First-principles data

Q³ α-cristobalite SiO2(101) surface (4.9 SiOH nm⁻²), band of the C-C stretch of CH bonded to two C and Ru (the lower in wavenumber of 2 such; one mode per cell) at the reacting site before the step O-Ru(C5H5)(CO)2* + H2O → O-Ru(OH)(CO)2* + CpH (earlier: RuCpEt(CO)2 binds at O-H and loses Et as C2H6), simulation cell of 1.6 nm² | rev-vdW-DF2 (remark: not checked against measurements) | infrared intensity (per cell, field normal to the surface) 1.3 km/mol
hydroxylated h-La2O3(0001) with 10.0 OH nm⁻², surface O atom (bonded to H and 2 La; 0.2 Å above the adsorbate-free surface's top heavy atom) beside reacted F2 (split into 2 × F (on La)), surface coverage 0.83 nm⁻² | r2SCAN ΔSCF on r2SCAN+rVV10 geometries (remark: its lab check passed, but had no case like this; one of several forms of this termination; the surface is metastable, as it has a lower form; other products may be lower; a little less sure, as it converged slowly) | core-level O 1s binding energy (from the vacuum level of the adsorbate-free surface, calibrated to one measured line) 534.24 eV
4H-SiC, (Be_Si + Be_Si) complex, 4H polytype, charge -1, spin 1/2, on the hexagonal site of Si and the hexagonal site of Si, about C1 symmetry, nucleus: C with 3 Si at 1.86 to 1.87 Å, with the most spin | r2SCAN on HSE06 geometries (remark: in a test radical the isotropic part was over 25% off the all-electron value) | isotropic ¹³C hyperfine coupling a 86.6 MHz | axial ¹³C hyperfine coupling b (A∥ = a + 2b) 45.9 MHz
OsAl in Pm-3m, no. 221, atomic site-swapping disorder, order parameter η = 0.00 (η = 1 ordered, η = 0 random), parallel initial spins, ions fixed, isotropic average, Mott two-current model (channel conductivities added) | PBEsol + Kubo-Greenwood (remark: not checked against measurements; run without spin, though such a defect may be magnetic; the lattice partly rebuilt itself on relaxing; a cell changed shape, which a film might not allow; relaxed without spin) | residual resistivity 193 μΩ cm
surface reaction SiH2I_ads → SiH2_ads + I_ads on CoSi2(110), Co/Si termination | optB88-vdW//rev-vdW-DF2 (remark: the same calculation in rev-vdW-DF2 missed its lab check) | activation barrier from the adsorbed reactant 0.08 eV
a-In-W-Zn-O (In:W:Zn = 3:1:2) containing an H_i defect | HSE06 (relaxed in HSE06) (remark: a learned potential made the glass; not checked against measurements; in r2SCAN it would probably ionise first at some sites) | standard deviation over sites of the lowest single-hop barrier (charge -1, H moves among the metals) 0.34 eV
amorphous Ga-Zn mixed oxide with a molar Ga-to-Zn ratio of 5:1, O atom (bonded to 2 Ga and 1 Zn; 3.28 Å from the defect) (the higher in coupling of 2 such) at an O vacancy (charge +2; the missing O was bonded to 3 Ga and 1 Zn; nearest metals Ga at 1.9 Å, Ga at 2.3 Å, Zn at 2.5 Å, Ga at 2.8 Å and Ga at 3.0 Å) | HSE06 on r2SCAN geometries (remark: such values missed their lab check; a learned potential made the glass; includes a lasting rearrangement of the glass) | quadrupole coupling C_Q of ¹⁷O 5.49 MHz
In-Ga-Zn oxide (amorphous, 3:1:1 metal atomic ratio), O atom (bonded to 2 In and 1 Ga; 3.32 Å from the defect) at an O vacancy (charge 0; the missing O was bonded to 3 In and 1 Zn; nearest metals In at 2.0 Å, In at 2.1 Å, Zn at 2.5 Å, In at 2.7 Å and Zn at 2.9 Å) | r2SCAN meta-GGA (remark: such values missed their lab check; a learned potential made the glass; it may ionize in a larger cell) | quadrupole coupling C_Q of ¹⁷O 5.40 MHz | field-gradient asymmetry η 0.37
hydroxylated (0001) surface of wurtzite ZnO with 5.6 bridging OH groups per nm², surface O atom (bonded to H and 2 Zn; 0.2 Å above the adsorbate-free surface's top heavy atom) beside intact adsorbed EtSH, surface coverage 0.92 nm⁻² | r2SCAN+rVV10 (remark: the slab has an unscreened polarization field; at best metastable, as a reacted form is lower; a bond of the surface opens) | bond length O-H 0.96 Å | shortest bond length O-Zn 2.04 Å | longest bond length O-Zn 2.11 Å
freestanding (111)-oriented nonpolar Pbcn HfO2 thin film with a thickness of 8 cation layers, indices based on a 4.9 × 5.7 × 5.2 Å unit cell, bare surfaces | one-shot HSE06 on r2SCAN+rVV10 orbitals and geometries (remark: not checked against measurements; it may have no barrier to the lower form; only metastable) | surface energy (mean of both faces) 1.35 J/m² | energy relative to the bulk monoclinic (P21/c) phase 319.2 meV per cation
isolated Fe adatom on Ag(111) at an A step (square microfacet) | transition-state theory on RPBE with r2SCAN+rVV10's prefactor (remark: the same calculation in r2SCAN+rVV10 missed its lab check on barriers; the prefactor is assumed, and may be tenfold off; only a scale, as the barrier is under 3 kT) | rate per path of descending the step by exchange (400 °C) 1.3e+11 s⁻¹
one Au adatom on the Cu(110) surface biaxially compressed by 1.5% | r2SCAN+rVV10 | energy change on exchange with a surface atom 0.130 eV
aqueous cleavage of the Si-O bond of Si(OH)3-OB(OH)3⁻ (a cluster model of borosilicate glass) by water (helped by NH3), microsolvated by 3 extra waters, 1 mol/L etchant, associative route, not the most favorable path found | ωB97M-V/SMD//B3LYP-D4 (remark: this method missed its lab check) | Gibbs energy barrier at 25 °C (largest rise from the reactants or any minimum reached first) 65.9 kJ/mol
molybdenum interstitial in amorphous TeO2, charge state +6, EF at midgap, averaged over the lowest-energy site of each cell | r2SCAN meta-GGA (remark: not checked against measurements; a learned potential made the glass) | solution energy (against bulk Mo) -0.31 eV | solution energy (against a free Mo atom) -5.92 eV
amorphous In-Ga mixed oxide with a molar In-to-Ga ratio of 2:1, O atom (neighbours Ga at 1.97 Å (which has 6 O), In at 2.06 Å (5 O), In at 2.22 Å (6 O), Ga at 2.30 Å (5 O); 2.05 Å from the defect) at an O vacancy (charge +2; the missing O was bonded to 2 In and 1 Ga; nearest metals In at 2.2 Å, In at 2.2 Å, Ga at 2.9 Å, In at 3.1 Å and Ga at 3.2 Å) | r2SCAN with half a core hole (remark: such values missed their lab check; a learned potential made the glass) | shift of the onset of the O K-edge absorption (relative to the same atom without the defect) -0.91 eV | shift of the centroid of the O K-edge absorption (relative to the same atom without the defect) -0.61 eV
In-Ga-Zn oxide (amorphous, 1:1:4 metal atomic ratio), O atom (neighbours Zn at 1.93 Å (which has 4 O), Zn at 1.99 Å (4 O), Zn at 2.00 Å (4 O), Zn at 2.05 Å (4 O)), quenched sample no. 6, free of defects, convolved with a 1 eV broadening function, energies calibrated on the observed peak of ZnO | LAK with a full core hole on r2SCAN geometries (remark: not checked against measurements; a learned potential made the glass) | peak cross-section of the O K-edge absorption (1st of 2 peaks) 1.23 Mb | peak cross-section of the O K-edge absorption (2nd of 2 peaks) 0.39 Mb
La,P-codoped polar orthorhombic Hf0.5Zr0.5O2 (Pca2₁) with 3.12% La and 3.12% P on the cation sites, 0 GPa, Hf15Zr15LaPO64 quasirandom supercell, single configuration, single domain, 1-axis on the long axis, 3-axis on the polarization vector as defined from cubic fluorite | r2SCAN+rVV10 (remark: not checked against measurements) | elastic constant C11 339 GPa | elastic constant C22 360 GPa | elastic constant C33 358 GPa | elastic constant C23 135 GPa | elastic constant C13 115 GPa | elastic constant C12 135 GPa
Pt(111) surface with a 1/4 ML (2×2) oxygen overlayer in fcc hollow sites, surface Pt atom (bonded to O and 9 Pt, and to Ru of the adsorbate; 1.1 Å below the adsorbate-free surface's top heavy atom) beside the adsorbed product of the step Ru(dmbd)(CO)3 → C9H9O3Ru* + H* (Ru(dmbd)(CO)3 dissociates at a C-H bond of one of the diene's methyls; dmbd = 2,3-dimethylbutadiene), surface coverage 0.94 nm⁻² | r2SCAN on r2SCAN+rVV10 geometries (remark: the program warned about the relaxation's electronic state; the product may have lower forms) | Bader charge of Pt (ground state) 0.14 e | Bader charge of Pt (with the core hole, counting its charge) 0.16 e
the reaction RuO(cymene)* → RuO* + cymene* on Ru(10-15), cymene: p-cymene | r2SCAN+rVV10//rev-vdW-DF2 (remark: the same calculation in rev-vdW-DF2 missed its lab check; a bond is so stretched that an adsorbate may be little more than its pieces) | activation barrier from the adsorbed reactant 0.19 eV
an O vacancy with added F near the interface of SiO2 on the polar faces of GaN, 1.2 Å into the amorphous SiO2 from interface 1, the Ga face, (0001), of GaN against SiO2 | HISS (remark: one site in one model; includes a wider rearrangement of the stack; not checked against measurements) | binding energy (positive if bound) relative to a free F atom (Fermi level at the CBM of GaN) 6.34 eV
gaseous As(OH)3, name: trihydroxyarsine | G0W0@ωB97X-D3(BJ)//ωB97X-D3(BJ) (remark: not checked against measurements) | binding energy of occupied level 10 (counted from the highest, with levels of like energy grouped) 20.8 eV | binding energy of occupied level 11 (counted from the highest, with levels of like energy grouped) 31.1 eV | binding energy of occupied level 12 (counted from the highest, with levels of like energy grouped) 32.3 eV
SiO2 on the {0001} faces of 4H-SiC, Si vacancy (charge +1; spin moment 1 μB; 1.4 Å into the 4H-SiC from the interface at the C face (000-1) of 4H-SiC; nearest its centre are C at 0.5 Å, C at 1.6 Å and C at 1.7 Å) in a stack | PBEsol on HSE06 geometries (remark: atoms' shifts narrowly missed their lab check; one small model of the interface; atoms move off their sites) | initial-state Si 2p binding-energy shift caused by the defect (one atom 3.1 Å from the defect's centre, the higher in value of 2 sorts there) 0.35 eV | initial-state Si 2p binding-energy shift caused by the defect (mean over 2 atoms 3.2 Å from the defect's centre) 1.51 eV
SiH3N(CH3)2* dissociation to SiH2N(CH3)2* and H* on the Ni/Si-terminated NiSi(111) surface at a preadsorbed Ni coverage of 7.8 nm⁻², A = 1.16 nm² | r2SCAN+rVV10//rev-vdW-DF2 (remark: the same calculation in rev-vdW-DF2 missed its lab check on clean surfaces' barriers; the clean surface's value is doubtful; it binds differently on the clean surface) | energy of the transition state less that on the clean surface, both relative to the gas -1.47 eV
reaction Mo(N(CH3)2)4(g) → Mo(s) + 8/3 CH3NCH2(g) + 2/3 N2(g) + 8/3 CH4(g) | RPBE//rev-vdW-DF2 (remark: this method missed its lab check, putting depositions too far uphill) | electronic reaction energy -1.01 eV | reaction free energy with each gas at 1 bar (200 °C) -4.95 eV | reaction free energy with each gas at 1 bar (300 °C) -5.68 eV | reaction free energy with each gas at 1 bar (400 °C) -6.41 eV
am-In2O3, O atom (bonded to 3 In at 2.02 to 2.15 Å), quenched, defect-free, sample ID 6 | LAK on r2SCAN geometries (remark: such values missed their lab check; a learned potential made the glass) | quadrupole coupling C_Q of ¹⁷O 3.99 MHz
amorphous Ga-Zn mixed oxide with a molar Ga-to-Zn ratio of 1:1, O atom (bonded to 3 Ga; 3.25 Å from the defect) at an O vacancy holding one H (charge -1; as H on metal; the missing O was bonded to 2 Ga and 1 Zn; nearest metals Ga at 1.9 Å, Zn at 2.1 Å, Ga at 2.6 Å, Zn at 3.0 Å and Zn at 3.1 Å) | r2SCAN meta-GGA (remark: not checked against measurements; a learned potential made the glass; metals trap two of the electrons; without the cell's charged background, about 0.2 eV higher per unit of positive charge; with the core hole its sign may differ) | initial-state O 1s binding-energy shift (relative to its element's mean in the defect-free film) 0.25 eV | initial-state O 1s binding-energy shift (relative to the same atom without the defect) -0.25 eV
breaking of the Si-N bond in a cluster model of SiCN, SiF3-N(CH3)SiH3, on reaction with F⁻ in the aqueous phase, 3 extra explicit H2O, [etchant] = 1 M, associative pathway | PBE0-D3(BJ)/SMD//B3LYP-D4 (remark: this method missed its lab check) | Gibbs energy of the fourth transition state relative to the separated reactants (Si-N breaks, 25 °C) -26.2 kJ/mol | Gibbs energy of the product complex relative to the separated reactants (25 °C) -50.4 kJ/mol
H2* dissociation to 2 H* on Rh(111) + 2.5 MeCp/nm², A = 1.57 nm² | rev-vdW-DF2 (remark: this method missed its lab check on clean surfaces' barriers; no saddle, as the path falls straight to the products) | energy of the proposed path's top above the separately adsorbed products 0.80 eV
Y-substituted m-phase HfO2 (P21/c) with an Y cation fraction of 6.25% and a compensating O-vacancy fraction of 1.56%, lattice-matched to the polar phase's (111) plane under +2% biaxial strain, own minimum-energy orientation, cation disorder from a single Hf30Y2O63 SQS | r2SCAN+rVV10 (remark: not checked against measurements) | energy relative to the polar Pca21 film -7.2 meV per formula unit
monoclinic Ga2O3, (v_O + Hf_Ga) complex, on the 6-fold O-coordinated Ga site (mean Ga–O 2.00 Å) and the 4-fold Ga-coordinated O site (mean O–Ga 2.01 Å), magnetic moment 1 μB in the +2 charge state and 0 μB in the +1 state, metastable configuration for charges +2 and +1 | HSE06 hybrid DFT (remark: one charge is never the lowest (negative U); the pair isn't bound at some charges; such barriers missed their lab check, and real ones can be far lower) | classical capture barrier from the configuration-coordinate curves (electron capture at charge +2) 0.13 eV | Marcus capture barrier (electron capture at charge +2) 0.10 eV
(111) face of TiN with NH filling all positions of the missing next nitrogen layer, N atom (in C7H13N2Ti; bonded to 2 C and Ti; accepting an H bond from N) of the adsorbed product of the step N-Ti(C5H5)(NMe2)2* + NH3 → N-Ti(C5H5)(NH2)(NMe2)* + HNMe2 (earlier: TiCp(NMe2)3 binds at N-H and loses NMe2 as HNMe2), surface coverage 1.08 nm⁻² | r2SCAN ΔSCF on r2SCAN+rVV10 geometries (remark: not checked against measurements; an idealized termination; the product may have lower forms) | initial-state part of the N 1s shift (relative to N bonded to 2 C and Ti in gaseous TiCp(NMe2)3, after adding the adsorbate-free surface's work function) -0.33 eV
In-Ga-Zn oxide (amorphous, 2:3:1 metal atomic ratio), metal with the most spin at an O vacancy (charge +1) | LAK on r2SCAN geometries (remark: not checked against measurements; a learned potential made the glass; the isotropic part lacks core polarization; such forms are almost never the stable ones; some sites may ionize in a larger cell) | isotropic ⁶⁹Ga hyperfine coupling (mean over 18 sites where that is Ga) 1906 MHz | isotropic ⁶⁹Ga hyperfine coupling (lowest of 18 sites where that is Ga) 815 MHz